Computed values

* niobium oxyphosphate (space group P2_12_12_1, No. 19), (001) slab: r²SCAN ionization potential 8.80 eV
* Zn8MgCuS9Cl (space group Pmc2_1, No. 26), (010) slab: r2SCAN+rVV10 ionization potential 4.51 eV
* RuTeSe (space group Pbca, No. 61), (010) slab: r²SCAN ionization potential 4.91 eV
* IrOsSbTeSeS (space group P21), (001) surface: r2SCAN+rVV10 ionization potential 5.20 eV
* LaAl(BO3)2 (space group R-3), (10-14) surface: r²SCAN ionization potential 6.41 eV
* CrAlO3 (space group R-3, No. 148), (01-12) slab: r²SCAN ionization potential 5.47 eV
* strontium dialuminate (space group C2/c, No. 15), (100) slab: r²SCAN ionization potential 5.47 eV
* π-yttrium borate, (010) slab: r²SCAN ionization potential 6.37 eV
* PdGa20Sn4O40 (space group C2/m), (20-1) surface: r²SCAN ionization potential 8.09 eV
* SnSe2 (space group Pnma), (001) surface: r2SCAN+rVV10 ionization potential 5.72 eV
* Ag2ZrSe2O6F2 (space group Cmce, No. 64), (010) slab: r²SCAN ionization potential 5.09 eV
* Rb2GeCl4 (space group Pnma), (001) surface: r2SCAN+rVV10 ionization potential 5.30 eV